DFT results

Mo(110)-(2×1) with 0.5 ML of O in threefold hollow sites, surface Mo atom (bonded to O and 10 Mo, and to N of the adsorbate; 1.0 Å below the adsorbate-free surface's top heavy atom) beside intact adsorbed SiMe2(NMe2)2, adsorption density 0.89 nm⁻² by RPBE ΔSCF on r2SCAN+rVV10 geometries (remark: its lab check passed, but had no case like this) => molybdenum 3d5/2 electron binding energy below the Fermi level after calibration against a single experimental peak 228.05 eV, molybdenum 3d5/2 core-electron binding energy shift (ΔCEBE) from the same level in the substrate 0.16 eV
bare Co(0001), Mo atom (in Cl3Mo; bonded to 3 Cl, and to 2 Co of the surface) of the adsorbed product of the step MoCl4* → MoCl3* + Cl* (earlier: MoCl5 dissociates at its bond to Cl), coverage 1.19 per nm² by PBEsol ΔSCF on r2SCAN+rVV10 geometries (remark: its lab check passed, but had no case like this; its calibration, in a metal, may not carry over; the product may have lower forms; about the mean of a spin-split line; less sure for a transition metal in a compound) => molybdenum 3d5/2 electron binding energy below the Fermi level after calibration against a single experimental peak 228.42 eV
bare GaAs (110) substrate, Mo atom (bonded to 2 O and 2 Cl, and to As of the surface) of intact adsorbed MoO2Cl2, adsorption density 0.74 nm⁻² by HSE06 ΔSCF on r2SCAN+rVV10 geometries (remark: its lab check passed, but had no case like this; its calibration, in a metal, may not carry over; less sure, as electrons probably drifted into a level that the hole pulls down; functionals disagree widely; less sure for a transition metal in a compound) => Mo 3d5/2 core-electron binding energy (CEBE) from the adsorbate-free substrate's vacuum level on a scale anchored to one measured line 236.83 eV
Si(111), with one OH on each top Si atom, Mo atom (in ClMoO2; bonded to 2 O and Cl, and to O of the surface) of the adsorbed product of the step O-H* + MoO2Cl2 → O-MoO2Cl* + HCl, coverage 0.87 per nm² by HSE06 ΔSCF on r2SCAN+rVV10 geometries (remark: its lab check passed, but had no case like this; an idealized termination; its calibration, in a metal, may not carry over; the product may have lower forms; less sure, as electrons probably drifted into a level that the hole pulls down; functionals disagree widely; less sure for a transition metal in a compound) => Mo 3d5/2 core-electron binding energy (CEBE) from the adsorbate-free substrate's vacuum level on a scale anchored to one measured line 236.91 eV
α-cristobalite SiO2(101) with 4.9 single silanols per nm², Mo atom (in Cl4Mo; bonded to 4 Cl, and to O of the surface) of the adsorbed product of the step O-H* + MoCl5 → O-MoCl4* + HCl, coverage 0.61 per nm² by r2SCAN ΔSCF on r2SCAN+rVV10 geometries (remark: its lab check passed, but had no case like this; its calibration, in a metal, may not carry over; the product may have lower forms; less sure, as electrons probably drifted into a level that the hole pulls down; about the mean of a spin-split line; functionals disagree widely; less sure for a transition metal in a compound) => Mo 3d5/2 core-electron binding energy (CEBE) from the adsorbate-free substrate's vacuum level on a scale anchored to one measured line 238.59 eV
gaseous bis(benzene)molybdenum (Mo(C6H6)2), Mo atom (bonded to 12 C), isolated-molecule calculation by PBEsol ΔSCF on r2SCAN+rVV10 geometries (remark: its lab check passed, but lacked some of these elements; its calibration, in a metal, may not carry over; less sure for a transition metal in a compound) => Mo 3d5/2 binding energy (referenced to the vacuum level, calibrated to one measured line) 232.56 eV
beta-Ga$_2$O$_3$ (010) (clean surface), Mo atom (in ClMoO2; bonded to 2 O and Cl, and to 2 O of the surface) of the adsorbed product of the step MoO2Cl2 → MoO2Cl* + Cl*, adsorption density 0.73 nm⁻² by r2SCAN ΔSCF on r2SCAN+rVV10 geometries (remark: its lab check passed, but had no case like this; the surface is metastable, as it has a lower form; its calibration, in a metal, may not carry over; the product may have lower forms; less sure, as electrons probably drifted into a level that the hole pulls down; functionals disagree widely; less sure for a transition metal in a compound) => Mo 3d5/2 core-electron binding energy (CEBE) from the adsorbate-free substrate's vacuum level on a scale anchored to one measured line 238.43 eV
clean Ir(111), Mo atom (in F5Mo; bonded to 5 F, and to Ir of the surface) of the adsorbed product of the step MoF6 → MoF5* + F*, adsorption density 0.98 nm⁻² by RPBE ΔSCF on r2SCAN+rVV10 geometries (remark: its lab check passed, but had no case like this; its calibration, in a metal, may not carry over; the product may have lower forms; less sure for a transition metal in a compound) => molybdenum 3d5/2 electron binding energy below the Fermi level after calibration against a single experimental peak 230.37 eV
monoclinic HfO2(010) between Mo(110) electrodes, Mo atom (bonded to 14 Mo at 2.67 to 3.19 Å; 4.4 Å into the electrode from the electrode's outer plane) in a stack by LAK ΔSCF on r2SCAN geometries (remark: atoms' shifts narrowly missed their lab check; one small model of the interface) => Mo 3d5/2 CEBE (zero at E$_F$, scale calibrated to one measured line) 228.17 eV, Mo 3d core-level shift (CLS) with respect to the mean line inside the electrode -0.01 eV
0.25 ML O(hcp)/Ru(0001)-(2×2), Mo atom (in ClMoO2; bonded to 2 O and Cl, and to O of the surface) of the adsorbed product of the step MoO2Cl2 → MoO2Cl* + Cl*, adsorption density 0.99 nm⁻² by PBEsol ΔSCF on r2SCAN+rVV10 geometries (remark: its lab check passed, but had no case like this; its calibration, in a metal, may not carry over; the product may have lower forms; less sure for a transition metal in a compound) => molybdenum 3d5/2 electron binding energy below the Fermi level after calibration against a single experimental peak 229.75 eV